Calculated properties

## Mg₃CdTe₄ (Pmn2₁, No. 31), gap: HSE06, wavelength: 248, period: 100, width: 30, height: 150
an index that was given by hand results
remark: with an index that was given by hand
wire-grid extinction ratio at 248 nm: 64.5 dB
wire-grid transmittance at 248 nm: 41 %
film's refractive index n at 248 nm: 2.77
film's extinction coefficient k at 248 nm: 1.58

## CsRbCd₃Te₄ (Ima2, No. 46)
r2SCAN+rVV10 results
energy of formation: -0.8 eV/atom

## KBaPb₂Hf₂TiTaS₁₂ (P1̄, No. 2)
HSE06 hybrid DFT results
calculated band gap: 1.6 eV

## Zr8C3N4 (C2/m)
r2SCAN meta-GGA results
phonon-limited resistivity at 300 K along the best direction in r2SCAN: 20.39 μΩ cm